DFT results

With r²SCAN+rVV10, we obtain for the band of the symmetric C-H stretch of CH3 bonded to N (2 modes per cell) at the reacting site before the step (O)2Hf(NEtMe)2* + H2O → (O)2Hf(NEtMe)(OH)* + HNEtMe (earlier: Hf(NEtMe)4 binds at O-H and loses NEtMe as HNEtMe, then the grafted group loses NEtMe as HNEtMe to another O-H) on amorphous SiO2 with a surface OH density of 4.1 nm⁻² (1.5 nm² per periodic cell) (remark: such values missed their lab check in r2SCAN+rVV10; one small patch, and a learned potential made the glass) a ν̃_harm of the band's lowest-wavenumber component of 2942 cm^-1, a max. harmonic freq. in the band of 2962 cm^-1, a harmonic IR band position for out-of-plane polarization of 2942 cm^-1 and a harmonic frequency for in-plane polarization of 2961 cm^-1.